Computed values

Calculations on ordered In0.625Ga0.375As in P3m1 with HSE06 yield a calculated max. energy gap near EF of 0.469 eV and a calculated highest occupied to lowest unoccupied eigenvalue gap of 0.469 eV. Calculations on Hf substituting for Cu in CuAlTe2 in I-42d (1 in 10) with PBEsol (remark: doubtful: the moment doesn't fit the electron count, so bands are partly filled on this k-mesh) yield a M_tot per cell of 2.499 Bohr magnetons and a highest spin moment of any atom of 0.852 Bohr magnetons.